Relaxed structures from a DFT study of Ga on Al's site near the interface of amorphous Al2O3 on amorphous InGa3Zn2O8

They can include metastable forms and reference structures, such as a clean host or a free molecule. Learned potentials proposed many of the starting structures, and made any amorphous part.

A periodic cell (Al103Ga61In20O316Zn40, charge +2), relaxed in HSE06:
540
Lattice="11 11 0 -11 11 0 0 0 25.3497" pbc="T T T"
O -3.13 9.359 0.209
O 7.87 9.413 0.179
Ga -2.633 14.942 0.232
Ga -2.65 3.926 0.273
O 0.252 9.897 0.265
O 0.275 20.904 0.263
In 2.507 3.836 0.426
In 2.536 14.902 0.4
O 5.425 7.229 0.542
O -5.377 7.186 0.684
Zn -3.484 11.299 0.703
Zn 7.52 11.338 0.662
Zn -7.395 11.647 0.684
Zn 3.596 11.676 0.652
Ga 3.425 7.314 0.945
Ga -1.43 9.089 0.939
Ga -5.509 16.194 0.934
Ga -1.425 20.087 0.924
Ga 5.544 16.273 0.979
Ga 3.43 18.341 0.995
O 3.649 5.431 1.108
O -2.045 5.489 1.132
O -2.053 16.501 1.131
O 3.686 16.469 1.108
O 1.521 7.777 1.205
O -5.249 14.169 1.191
O 5.791 14.227 1.248
In -0.022 17.185 1.245
O 1.503 18.715 1.179
In 0.003 6.194 1.277
O -2.017 2.852 1.638
O 2.988 13.3 1.65
O -2.017 13.865 1.602
Zn -0.076 2.862 1.73
O -7.731 10.091 1.747
O 3.303 10.072 1.662
O 0.338 11.979 1.743
O -8.02 13.262 1.69
Zn -0.072 13.872 1.663
O 0.343 0.978 1.767
Zn -9.582 9.699 1.898
Zn 1.432 9.744 1.889
O -2.035 10.546 2.141
O 8.975 10.543 2.123
O -4.742 11.345 2.193
O 6.285 11.373 2.176
O 0.763 4.471 2.346
O -1.132 7.795 2.317
O 0.759 15.47 2.325
O -1.136 18.802 2.324
Ga -4.974 13.091 2.615
Ga 6.042 13.101 2.642
O 3.922 7.797 2.735
O -5.039 16.549 2.731
Zn -2.712 17.424 2.747
O -5.013 5.539 2.808
Zn -2.709 6.406 2.767
O -7.066 7.801 2.761
O 7.208 8.018 2.977
O -3.751 8.007 3.099
Ga -0.731 11.386 3.149
Ga 10.265 11.368 3.159
Zn -2.31 3.658 3.326
Ga 5.6 7.311 3.343
Zn -2.323 14.673 3.285
Ga -5.385 7.312 3.369
Ga 3.848 9.843 3.395
In 7.283 10.01 3.44
Ga 2.83 13.019 3.44
Ga -7.163 9.863 3.461
In -3.726 10.013 3.479
Ga -8.172 13.008 3.476
O 0.36 9.845 3.59
O 0.363 20.832 3.6
O 0.918 6.722 3.857
O -3.727 13.442 3.925
O 4.646 13.541 3.869
O -6.353 13.552 3.86
Zn -6.225 15.592 3.891
Zn 4.779 15.583 3.924
O 0.934 17.72 3.869
Ga -0.304 8.09 3.96
O 2.851 11.326 4.044
O 7.271 13.447 3.963
Ga -0.3 19.073 3.961
Ga 1.268 4.816 4.088
O -8.131 11.345 4.149
Ga 1.261 15.808 4.068
O -1.004 1.843 4.29
O -2.314 5.248 4.311
Zn 2.769 7.14 4.261
O 5.413 9.728 4.34
O -1.008 12.849 4.283
O -2.343 16.257 4.288
Zn 2.785 18.128 4.294
O -5.591 9.721 4.387
O 1.766 2.959 4.586
O 1.764 13.946 4.564
O 3.102 5.231 4.653
O 3.094 16.209 4.661
O -2.379 10.679 4.945
O 8.627 10.668 4.922
O -8.058 8.903 5.018
O 2.96 8.908 4.987
Zn -9.409 10.331 5.125
Zn 1.615 10.337 5.104
O -5.866 7.209 5.179
O 5.178 7.219 5.158
Ga -2.71 12.522 5.209
Ga 8.296 12.507 5.225
O -0.971 8.033 5.637
Ga 5.475 13.45 5.575
Ga -5.531 13.466 5.564
O -5.106 15.271 5.596
O 5.898 15.257 5.634
O -0.987 19.014 5.629
O 0.52 4.702 5.824
O 0.513 15.695 5.804
Zn -0.314 2.915 5.888
Ga 4.609 8.849 5.944
Zn -0.324 13.918 5.881
Ga -6.412 8.836 5.981
O 6.634 12.14 6.117
O -4.376 12.153 6.1
In -3.203 4.987 6.214
In -3.21 15.995 6.199
Zn 4.786 5.86 6.412
Zn 4.795 16.85 6.441
O -2.261 2.856 6.502
In 2.427 3.857 6.534
O -2.272 13.863 6.493
In 2.428 14.865 6.514
Zn -0.257 6.343 6.594
Zn -0.258 17.334 6.585
In -1.896 9.578 6.707
In 9.107 9.572 6.694
O 0.615 10.307 6.698
O -6.956 13.449 6.744
O 4.033 13.441 6.738
O 0.57 21.298 6.705
O -6.479 10.433 6.989
O 4.532 10.437 6.963
O -3.911 9.182 7.241
O 7.089 9.17 7.218
Ga -4.711 10.819 7.368
Ga 6.298 10.809 7.394
O 0.95 2.474 7.456
O -1.82 5.728 7.47
O 1.314 7.077 7.489
O 0.946 13.49 7.454
O -1.822 16.719 7.461
O 1.307 18.072 7.488
O -4.7 16.996 7.649
O 3.611 5.091 7.731
O -4.695 6.005 7.672
O 3.598 16.089 7.739
O -6.789 8.043 7.791
O 4.22 8.043 7.757
Ga 0.86 8.772 7.793
Zn -9.511 11.599 7.784
Zn 1.5 11.627 7.765
Ga 0.845 19.763 7.796
O -2.125 11.274 8.078
O 8.847 11.26 8.077
O -0.887 8.879 8.481
Ga -6.562 12.92 8.452
Ga 4.432 12.929 8.45
In -2.964 13.216 8.481
In 8.034 13.217 8.484
O -0.902 19.864 8.477
Ga 3.858 9.779 8.639
Zn 2.875 6.71 8.688
Ga -7.146 9.782 8.673
O -4.879 12.162 8.692
O 6.115 12.175 8.695
Zn 2.863 17.701 8.696
In -4.827 7.827 8.788
In 6.173 7.817 8.759
O -8.97 9.532 8.922
O 2.05 9.503 8.94
O -7.855 11.74 8.897
O 3.146 11.733 8.88
Ga -5.551 15.829 8.949
Ga 5.465 15.834 8.974
O -3.869 3.99 9.098
O -3.88 14.985 9.083
Ga 0.367 2.743 9.23
Zn -2.212 5.131 9.242
Ga 0.368 13.749 9.23
Zn -2.222 16.122 9.229
O -1.356 3.215 9.524
O -1.358 14.214 9.53
O -5.533 9.698 9.637
O 5.482 9.709 9.594
O 0.254 0.875 9.704
O 0.266 11.882 9.708
O -6.513 14.299 9.655
O 4.488 14.306 9.655
O 1.615 3.955 9.841
Ga -1.395 10.942 9.781
Ga 9.594 10.936 9.776
O 1.608 14.965 9.848
Ga -1.5 7.922 9.921
Ga -1.518 18.91 9.912
O -6.126 6.303 9.977
O 4.858 6.299 9.954
O -3.217 7.322 9.98
O -3.233 18.309 9.969
O -0.922 6.25 10.357
Zn -9.073 11.062 10.381
Zn 1.934 11.051 10.367
O -0.942 17.239 10.358
O 2.142 6.921 10.647
Zn -4.71 11.24 10.566
Zn 6.286 11.245 10.558
O -2.782 12.001 10.565
O 8.216 12.004 10.562
O 2.117 17.926 10.639
Ga 3.083 3.347 10.833
Ga 3.086 14.368 10.834
O -1.195 9.484 10.993
O -1.216 20.474 10.982
In 0.752 5.424 11.163
In 0.736 16.424 11.165
O -8.026 9.815 11.361
O 2.985 9.821 11.37
O 2.45 12.78 11.54
O -8.554 12.765 11.555
In -1.87 2.594 11.657
Ga 4.42 6.366 11.749
In -1.871 13.586 11.666
Zn -3.174 17.303 11.737
Zn -3.159 6.325 11.754
Ga 4.447 17.382 11.773
Ga 2.208 8.296 11.909
Ga 2.205 19.288 11.911
O -0.035 3.554 11.975
O 3.558 4.665 12.045
O -0.026 14.534 11.998
O 3.571 15.682 12.047
O -5.667 12.018 12.081
O 5.331 12.035 12.064
O -2.784 4.465 12.165
O -2.777 15.456 12.171
O -4.917 6.921 12.433
O 6.063 6.9 12.41
Zn 3.677 11.19 12.538
Zn -7.307 11.148 12.556
O -0.688 1.115 12.842
Ga -1.133 9.105 12.842
O -0.699 12.111 12.849
Ga 1.079 12.586 12.82
Ga -1.148 20.082 12.823
Ga 1.1 1.544 12.85
O 3.491 7.457 12.989
O -2.491 7.856 12.975
O 0.643 8.321 13.004
O 3.503 18.475 12.995
O -2.507 18.834 12.96
O 0.632 19.318 12.996
O 0.644 5.631 13.288
O 0.631 16.638 13.28
Ga -4.798 12.85 13.429
Ga 6.201 12.872 13.404
Ga 6.734 8.237 13.525
O 1.969 11.107 13.528
Ga -4.246 8.254 13.559
O -9.011 11.073 13.557
O -2.957 13.117 13.639
O 8.042 13.114 13.617
Al 0.051 4.047 13.685
O -4.99 14.662 13.694
O 6.009 14.675 13.713
Al 0.06 15.056 13.71
Al -3.166 4.1 13.849
O -4.413 10.046 13.81
O 6.575 10.029 13.78
Zn -6.854 15.141 13.769
Zn 4.14 15.176 13.779
Al -3.169 15.085 13.851
O 1.276 2.856 14.095
O 1.297 13.868 14.092
Al 0.725 7.043 14.272
Al 0.727 18.045 14.27
O -1.248 10.035 14.429
O 9.719 10.027 14.397
O -1.444 4.025 14.616
Ga -1.541 11.956 14.596
Ga 9.455 11.953 14.573
O -1.444 15.044 14.632
O -3.469 5.617 14.815
Al -7.237 7.506 14.839
Al 3.748 7.488 14.814
O -3.486 16.601 14.822
O 4.225 5.705 15.03
O 4.247 16.726 15.044
O -5.18 7.631 15.123
O 5.787 7.618 15.092
O -7.605 9.298 15.12
O 3.364 9.298 15.078
Al 2.017 10.493 15.145
O -5.461 12.361 15.137
O 5.548 12.368 15.111
Al -8.966 10.469 15.188
O 2.104 6.772 15.287
O -0.642 7.284 15.319
Al -4.495 10.849 15.345
Al 6.503 10.85 15.304
O 2.114 17.786 15.266
O -0.651 18.274 15.31
O 3.324 3.42 15.494
O 3.339 14.445 15.502
Al -5.106 16.797 15.639
Al -5.081 5.823 15.655
Al -2.202 17.488 15.746
Al -2.201 6.509 15.757
O -0.451 1.894 15.919
Al 1.461 2.498 15.861
Al 2.583 5.098 15.87
Al -0.998 8.996 15.904
O -2.898 11.387 15.926
O 8.096 11.373 15.91
O -0.43 12.914 15.921
Al 1.495 13.53 15.857
Al 2.596 16.138 15.899
Al -1.024 19.993 15.864
O 0.88 4.264 16.144
O -2.665 8.241 16.126
O 0.717 9.662 16.069
O -8.681 11.963 16.063
O 2.333 11.964 16.057
Al 4.864 13.735 16.142
O 0.903 15.294 16.135
O -2.687 19.22 16.103
O 0.677 20.66 16.064
Al -6.175 13.697 16.177
Al -1.125 3.572 16.404
Al -1.125 14.574 16.417
O -5.218 9.81 16.546
O 5.769 9.817 16.507
O -5.146 15.134 16.495
O 5.886 15.16 16.504
Al 6.627 8.224 16.718
Al 4.1 9.374 16.689
Al -4.343 8.239 16.772
Al -6.884 9.362 16.762
O -2.834 2.88 16.982
O -1.933 5.198 16.952
O -6.874 7.651 17.029
O 4.101 7.668 17.009
O -2.837 13.882 17.008
O -1.967 16.192 16.969
O -4.206 6.403 17.203
O -4.284 17.402 17.194
Al -3.593 4.445 17.384
Al -3.635 15.427 17.38
Al -2.931 12.209 17.503
Al 8.083 12.209 17.473
O 2.706 5.274 17.616
O -8.064 10.202 17.641
O 4.454 12.974 17.635
O 2.726 16.323 17.639
O 3.007 10.214 17.675
O -6.594 12.945 17.675
O 1.623 2.521 17.823
Al 1.226 9.644 17.796
O 1.657 13.546 17.811
Al 1.184 20.619 17.803
Al -8.225 12.027 17.935
Al 2.818 12.057 17.905
Al 2.927 6.95 18.087
O -0.604 3.469 18.231
Al 1.202 4.334 18.17
O -0.654 9.098 18.188
O -0.592 14.481 18.223
Al 1.262 15.368 18.224
Al 2.97 17.989 18.175
O -0.699 20.117 18.215
O 1.548 7.999 18.318
O -4.351 11.6 18.35
O 1.507 18.96 18.253
O 6.901 8.565 18.448
O 6.658 11.61 18.351
O 0.212 5.776 18.501
O -4.024 8.561 18.5
O -1.514 11.804 18.491
O 9.426 11.793 18.545
Al 0.036 12.819 18.528
Al 0.007 1.795 18.567
O -10.033 11.199 18.622
O 1.019 11.225 18.613
O 0.21 16.764 18.575
Al -1.428 16.1 18.944
Al -1.411 5.098 18.964
Al -3.609 6.868 18.972
Al -0.09 7.434 19.017
Al -3.671 17.871 18.953
Al -0.149 18.458 18.974
O -3.351 4.824 19.105
O -3.487 15.873 19.096
O -1.925 17.889 19.094
O -1.859 6.91 19.2
Al -5.742 12.54 19.214
Al 5.288 12.615 19.185
Al -4.511 10.065 19.443
Al 6.492 10.077 19.365
Al -1.419 10.241 19.357
Al 9.537 10.22 19.412
O -6.188 9.363 19.641
O 3.586 12.007 19.636
O 3.567 6.675 19.703
O -7.488 11.929 19.674
O 3.583 17.802 19.801
O 4.924 9.325 19.903
O 1.95 15.275 20.042
O 1.808 4.267 20.053
O -4.92 6.459 20.104
O -4.853 13.888 20.096
O 6.143 13.932 20.121
O 0.523 1.873 20.28
O 6.123 6.601 20.283
O 8.011 9.922 20.3
O -2.899 10.118 20.26
O 0.537 12.915 20.261
Al -4.727 4.728 20.526
Al -9.952 11.139 20.499
Al 1.064 11.207 20.486
Al -4.726 15.696 20.514
Al 4.755 7.713 20.585
Al -6 7.842 20.633
O -8.833 9.739 20.598
O 2.296 9.896 20.604
O -5.165 11.462 20.644
O 5.852 11.491 20.639
O -1.045 4.756 20.676
Al 3.048 5.322 20.683
Al -7.15 10.455 20.675
Al 3.978 10.631 20.699
O -1.143 15.727 20.663
O 0.275 18.51 20.697
O 0.597 7.302 20.75
O -0.388 10.211 20.773
Al 3.04 16.48 20.808
O -0.527 21.373 20.864
Al 1.367 2.998 21.248
Al 1.36 14.088 21.216
O -6.499 15.486 21.209
Al 6.807 12.853 21.448
O 4.48 15.558 21.373
Al 1.789 8.449 21.497
Al -4.308 12.828 21.47
Al 0.135 16.841 21.527
Al 1.82 19.151 21.546
Al 0.286 5.679 21.613
O -4.646 8.629 21.565
O 3.527 8.019 21.871
O -7.316 8.234 21.884
Al -3.286 9.582 21.904
O 8.429 13.505 21.918
O 1.902 17.245 21.919
O -3.701 4.908 22.045
Al 7.844 9.81 22.047
O -2.633 13.336 21.986
O -3.714 15.836 22.025
Al -1.987 4.29 22.119
Al -2.011 15.207 22.147
O 2.216 5.832 22.199
O -8.22 13.473 22.229
O 6.286 8.947 22.302
O -9.871 11.421 22.287
O 1.043 11.43 22.284
O 2.72 13.484 22.25
O 0.453 3.911 22.425
O 0.445 14.991 22.386
O -6.992 10.943 22.474
O 3.976 11.051 22.467
Al -0.321 10.21 22.622
Al 4.221 14.339 22.628
Al -6.761 14.407 22.631
O -1.798 9.029 22.713
Al -0.236 21.231 22.671
O -1.045 5.98 22.812
O 7.369 11.39 22.754
O 5.665 13.27 22.801
O -5.275 13.468 22.833
O -1.121 17.049 22.765
O -1.767 20.118 22.837
O -3.788 11.092 22.872
O 0.901 8.877 23.033
Al -8.401 11.851 23.05
Al 2.509 11.863 23.044
O 0.924 19.843 23.055
Al 3.425 6.813 23.159
O 4.959 6.086 23.289
Al 5.537 11.267 23.315
Al -4.361 5.774 23.447
O -5.922 6.404 23.385
Al -4.387 16.695 23.418
Al -1.656 7.442 23.546
Al -6.715 7.92 23.482
Al -5.529 10.8 23.499
Al -2.49 12.369 23.481
Al 8.699 12.692 23.513
O 5.81 9.4 23.601
Al -1.674 18.47 23.556
O -0.997 11.474 23.885
O 10.081 11.6 23.909
O -3.386 18.072 23.913
O -1.675 3.647 23.962
O -3.329 7.099 24.018
O -1.686 14.786 23.954
Al 0.087 3.961 24.116
O -5.525 9.14 24.119
Al 0.08 14.973 24.073
O -6.911 14.456 24.4
O 4.142 14.462 24.389
O 2.782 7.684 24.519
O 2.967 19.027 24.645
O -8.833 11.583 24.7
O 2.137 11.552 24.694
O -4.319 4.58 24.826
Al 1.077 8.371 24.795
Al -5.252 13.568 24.762
Al 5.773 13.65 24.848
Al 1.131 19.392 24.79
Ga 6.594 8.236 24.948
O -5.828 11.842 24.887
O 5.224 11.882 24.933
O -3.432 12.915 24.879
O 7.576 12.998 24.884
O -4.315 15.601 24.854
O 0.966 5.166 25.019
O -0.653 7.689 24.982
Al -4.337 8.193 25.041
O 0.978 16.148 25.007
O -0.672 18.702 25
O 0.604 2.622 25.134
O 0.553 13.59 25.063
Al 0.427 11.754 25.232
Al 0.467 0.772 25.258
